First-principles data

1. antiperovskite Co3MgC: PBEsol energy of formation -0.11 eV/atom